r2SCAN+rVV10 run on lithium scandium silicide LiScSi (No. 216) finished: mass density = 2.17 g/cm3, cohesive energy = 3.98 eV atom⁻¹
DFT-r2SCAN run on sodium calcium yttrium sulfide NaCaYS3 (No. 44) finished: mass density = 3.05 g/cm3, energy relative to competing phases = 17 meV atom⁻¹, cohesive energy = 4.92 eV atom⁻¹
r2SCAN+rVV10 run on silver technetium bromide Ag2TcBr6 (No. 148) finished: mass density = 5.56 g/cm3, energy relative to competing phases = -10 meV atom⁻¹, cohesive energy = 2.95 eV atom⁻¹
DFT-r2SCAN run on Na4CuAgAs2 (C2/m) finished: mass density = 3.96 g/cm3, cohesive energy = 2.57 eV atom⁻¹
r2SCAN+rVV10 run on K2Pb2TeSe2 (No. 43) finished: mass density = 5.74 g/cm3, cohesive energy = 3.20 eV atom⁻¹
r2SCAN+rVV10 run on rubidium potassium calcium phosphide RbKCa2P2 (No. 129) finished: mass density = 2.34 g/cm3, cohesive energy = 3.18 eV atom⁻¹
DFT-r2SCAN run on lithium zirconium nitride Li5ZrN3 (No. 160) finished: mass density = 3.31 g/cm3, energy relative to competing phases = 126 meV atom⁻¹
r2SCAN+rVV10 run on Lu2CI2 (No. 164) finished: mass density = 8.11 g/cm3, energy relative to competing phases = -57 meV atom⁻¹, cohesive energy = 5.13 eV atom⁻¹
r2SCAN+U+rVV10 run on rubidium chromium chloride Rb4Cr3Cl10 (No. 2) finished: mass density = 3.06 g/cm3, energy relative to competing phases = 22 meV atom⁻¹
DFT-PBEsol run on Y-Mg-Al compound Y2MgAl3 (No. 166) finished: mass density = 3.74 g/cm3, density of states at the Fermi level = 0.68 per eV per atom
DFT-r2SCAN run on Au-In-Pb compound Au4In3Pb3 (No. 156) finished: mass density = 11.57 g/cm3, energy relative to competing phases = 8 meV atom⁻¹, cohesive energy = 3.12 eV atom⁻¹, density of states at the Fermi level = 0.35 per eV per atom
DFT-r2SCAN run on BaMn3O4 (Fm-3m) finished: mass density = 5.64 g/cm3, energy relative to competing phases = 387 meV atom⁻¹, cohesive energy = 4.66 eV atom⁻¹, density of states at the Fermi level = 0.07 per eV per atom
DFT-r2SCAN run on Mn-Ni-Ga compound Mn4Ni7Ga4 (No. 215) finished: mass density = 8.03 g/cm3, energy relative to competing phases = 39 meV atom⁻¹, cohesive energy = 4.14 eV atom⁻¹, density of states at the Fermi level = 0.58 per eV per atom
DFT-r2SCAN run on Rb2ZnGeTe4 (No. 5) finished: mass density = 4.38 g/cm3, cohesive energy = 2.71 eV atom⁻¹
DFT-PBE run on barium lanthanum antimonide BaLaSb3 (No. 69) finished: mass density = 6.09 g/cm3, energy relative to competing phases = 75 meV atom⁻¹, cohesive energy = 3.72 eV atom⁻¹, density of states at the Fermi level = 0.44 per eV per atom
DFT-PBE run on Ni2CoF6 (P312) finished: mass density = 4.69 g/cm3, energy relative to competing phases = 32 meV atom⁻¹, cohesive energy = 4.07 eV atom⁻¹